DFT results

formula; space group; theory; result
Ca4BiTeSBr; I-4m2; r²SCAN+SOC; ΔH_f -1.82 eV atom⁻¹
Fe4ZrMg; F-43m, cubic; PBEsol; magnetization M 0.92 μ_B/atom